{"formula": "InTlSe", "case": "(100) thin film, ~11 Å thick, indexed on the ordered crystal's axes, outermost Tl replaced by Ag", "xc": "r2SCAN", "ionization energy [eV]": 4.27}
{"formula": "Au₂La₃Si₄", "sg": "C2/m, #12", "xc": "HSE06", "remark": "doubtful: it includes the strain energy of another functional's geometry", "formation energy from the elements [eV per atom]": -0.92}
{"formula": "Sn₂Sc₆Si", "sg": "P-62m, #189", "case": "(10-10) slab, slab thickness = 6.6 Å", "xc": "HSE06", "remark": "doubtful: it includes the strain energy of another functional's geometry", "E_surf [J/m²]": 1.38}
{"formula": "NbInO₄", "sg": "P2/c, #13", "case": "point defect Na_In, 1 out of 4", "xc": "vdW-DF-cx", "total spin moment ms of the cell [μB]": 2, "largest single-site spin moment (m_max) [μB]": 0.399}
{"formula": "ordered Ni₅Si₀.₅Ge₀.₅", "sg": "P-1, #2", "xc": "SevenNet-l3i5 (machine-learned potential)", "atomic volume [A^3/atom]": 11.0}
{"formula": "CuNiPd₆", "sg": "P4/mmm, #123", "xc": "PBEsol", "density of electronic states g(E) within roughly 0.4 eV on either side of the Fermi level [states/eV per atom]": 1.389, "spin polarization P close to the Fermi level [%]": -24.10, "largest single-site spin moment (m_max) [μB]": 0.753}
{"formula": "CsPbTlBr6", "sg": "P312", "case": "(11-20) surface, 7.5 Å film", "xc": "r2SCAN+rVV10", "ionization energy [eV]": 6.95}
{"formula": "VKSe₂", "sg": "P6₃/mmc, #194", "case": "(11-20) slab, slab thickness = 8.7 Å", "xc": "r2SCAN", "remark": "doubtful: the cells may differ in a second way, such as a distortion that only some of them made, so their differences needn't come from the stated change", "ionization energy [eV]": 3.10}
{"formula": "Fe₃Ge", "sg": "Pm-3m, #221", "case": "point defect Ag_Fe, 1 out of 24", "xc": "PBEsol", "substitution energy [eV]": 1.52}
{"formula": "CuMn₄S₈", "sg": "F-43m, #216", "case": "(001) slab, slab thickness = 9.2 Å", "xc": "PET-OMat-S (machine-learned potential)", "remark": "not the ground state", "E_surf [J/m²]": 0.35}
{"formula": "PtRh₃V₂", "sg": "Cmmm, #65", "xc": "AM05", "density of electronic states g(E) within roughly 0.4 eV on either side of the Fermi level [states/eV per atom]": 0.970}
{"formula": "Ni₁₂Sc₂P₇", "sg": "P-6, #174", "xc": "HSEsol", "density of electronic states g(E) within roughly 0.4 eV on either side of the Fermi level [states/eV per atom]": 0.346}
{"formula": "Li₂O", "sg": "P4₂/mnm, #136", "case": "(001) slab, slab thickness = 18.4 Å", "xc": "PBEsol", "E_surf [J/m²]": 1.22}
{"formula": "Ti₂WSi₂C₅", "sg": "R3m, #160", "case": "point defect N_C (site 3 of 5), 1 out of 20", "xc": "r2SCAN", "substitution energy [eV]": -2.47}
{"formula": "TiCaGe₂O₇", "sg": "C2, #5", "case": "point defect N_O (site 2 of 4), 1 out of 21", "xc": "PBEsol", "total spin moment ms of the cell [μB]": 1, "largest single-site spin moment (m_max) [μB]": 0.606}
{"formula": "La2Rh4InSn3", "sg": "P-4m2", "case": "neutral In-on-Sn antisite (4-fold site), 30-atom cell, from the pure elements", "xc": "PET-MAD-S 1.6 (machine-learned potential)", "formation energy [eV]": 0.39}
{"formula": "Bi₂SrO₆", "sg": "P-31m, #162", "xc": "r2SCAN50", "calculated widest DOS gap near the Fermi level EF [eV]": 5.579, "calculated occupied-unoccupied gap [eV]": 5.579, "observed": "optical gap 2.0 eV (diffuse reflectance)"}
{"formula": "Pt2Sn", "sg": "I4/mmm", "case": "(100) surface, 7.8 Å film", "xc": "r2SCAN+SOC", "remark": "doubtful: it includes the strain energy of another functional's geometry", "E_surf [J/m²]": 1.44}
{"formula": "CuCo₂Sc₄", "sg": "R-3m, #166", "xc": "MACE-MPA-0 (machine-learned potential)", "remark": "without LO-TO splitting", "maximum zone-center phonon frequency (no LO-TO splitting) [cm⁻¹]": 199}
{"formula": "Hf₃Si₃N₈", "sg": "C2, #5", "case": "neutral point defect V_Si (site 2 of 2), cell size N_atoms = 28", "xc": "PBEsol", "remark": "doubtful: the cell isn't fully relaxed", "calculated widest DOS gap near the Fermi level EF [eV]": 1.641, "calculated occupied-unoccupied gap [eV]": 0.000}
{"formula": "Ba6O5F", "sg": "C2/m", "case": "As substituting for O (site 2 of 3), 1 in 15", "xc": "MACE-MPA-0 (machine-learned potential)", "substitution energy [eV]": 4.05}
{"formula": "Hf₃Se₂Te₄", "sg": "P3m1, #156", "case": "neutral point defect V_Se (site 1 of 2), cell size N_atoms = 36", "xc": "r2SCAN+D3(BJ)", "average outward displacement of the defect's nearest neighbors [Å]": 0.026, "largest atomic shift in the host crystal [Å]": 0.029}
{"formula": "ZnCu₂SiS₂Se₂", "sg": "C2, #5", "case": "point defect I_S, 1 out of 8", "xc": "r2SCAN", "calculated widest DOS gap near the Fermi level EF [eV]": 0.484, "calculated occupied-unoccupied gap [eV]": 0.216}
{"formula": "LiUN2", "sg": "I41/amd", "xc": "N12-SX", "net magnetization [μB/atom]": 0.25}
{"formula": "PtN2", "case": "(001) film, about 12 Å thick", "xc": "HSE06", "E_vac − EF [eV]": 5.05}
{"formula": "ZnPd₆La₂", "sg": "P-3m1, #164", "case": "(10-11) slab, slab thickness = 7.6 Å", "xc": "HSE06", "remark": "doubtful: it includes the strain energy of another functional's geometry", "E_surf [J/m²]": 1.21}
{"formula": "ordered Hf₀.₅Zr₀.₅NbN₂", "sg": "P3m1, #156", "case": "(11-20) slab, slab thickness = 4.6 Å", "xc": "r2SCAN+D3(BJ)-ATM", "E_surf [J/m²]": 2.77}
{"formula": "SnInRh₂", "sg": "I4/mmm, #139", "case": "(100) slab, slab thickness = 4.4 Å", "xc": "PBEsol", "density of electronic states g(E) within roughly 0.2 eV on either side of the Fermi level [states/eV per atom]": 0.924}
{"formula": "ZnCuHf₄", "sg": "P4/mmm, #123", "case": "point defect Fe_Cu, 1 out of 4", "xc": "r2SCAN", "cell length a [Å]": 3.179, "cell parameter along the c axis [Å]": 11.19, "average bond length at the dopant site (12 nearest neighbors) [Å]": 2.919, "atomic volume change ΔΩ/Ω0 [%]": -0.529}
{"formula": "Cu₃Mg₂Ge", "sg": "R-3m, #166", "xc": "r2SCAN", "density of electronic states g(E) within roughly 0.4 eV on either side of the Fermi level [states/eV per atom]": 0.248}
{"formula": "Zn2HfO4", "sg": "Pbam", "case": "(010) surface, 14.4 Å film", "xc": "r2SCAN+rVV10", "ionization energy [eV]": 6.16}
{"formula": "SnAgLu", "sg": "P31m, #157", "case": "point defect Bi_Sn (next to 3 Ag and 6 Lu), 1 out of 9", "xc": "r2SCAN", "cell length a [Å]": 7.266, "cell parameter along the c axis [Å]": 4.463, "average bond length at the dopant site (9 nearest neighbors) [Å]": 3.071, "atomic volume change ΔΩ/Ω0 [%]": 0.717}